monoclinic (P21/c) Hf0.5Zr0.5O2 with uncompensated vacancies on 3.12% of the O sites, clamped to the polar phase's (001) plane at +2% biaxial strain, in its own lowest orientation, one quasi-random Hf16Zr16O62 cell; DFT (PBEsol) (remark: not checked against measurements); mean static k value at fixed strain 19.7; strain-clamped static permittivity along the film normal, with both the long axis and the twofold axis in the plane of the film 22.8; mean high-frequency relative permittivity 5.63; smallest principal component of the clamped static dielectric tensor 16.5; intermediate principal value of the clamped static dielectric tensor 19.8; highest principal component of the static clamped-strain permittivity 22.8
polar orthorhombic (Pca21) ZrO2 with Y on 6.25% of the cation sites, Si on 3.12% of the cation sites and compensating vacancies on 1.56% of the O sites, stress-free, one quasi-random Zr29Y2SiO63 cell; DFT (PBEsol); mean static k value at fixed strain 27.8; εa at fixed strain (static, long axis) 22.6; κ along b (static, fixed strain) 28.8; ε33^S (static, polar axis c) 32.0
(Y, Nb) co-doped monoclinic ZrO₂ (P21/c) with 6.25% Y and 6.25% Nb on the cation sites, polar-phase (001) in-plane lattice, ε∥ = +2%, this phase in its lowest-energy epitaxial orientation, single quasirandom Zr₂₈Y₂Nb₂O₆₄ supercell; r²SCAN+rVV10 (remark: not checked against measurements); mean static k value at fixed strain 20.4; strain-clamped static permittivity along the film normal, with both the long axis and the twofold axis in the plane of the film 23.3; mean high-frequency relative permittivity 4.90; smallest principal component of the clamped static dielectric tensor 16.8; intermediate principal value of the clamped static dielectric tensor 21.0; highest principal component of the static clamped-strain permittivity 23.4
polar orthorhombic (Pca21) ZrO2 with Sc on 6.25% of the cation sites and compensating vacancies on 1.56% of the O sites, (001) film at +3% biaxial strain, one quasi-random Zr30Sc2O63 cell; DFT (LDA) (remark: not checked against measurements); mean static k value at fixed strain 27.8; through-thickness static dielectric constant at fixed strain 28.5; mean high-frequency relative permittivity 5.44; εa at fixed strain (static, long axis) 23.1; κ along b (static, fixed strain) 31.7; ε33^S (static, polar axis c) 28.5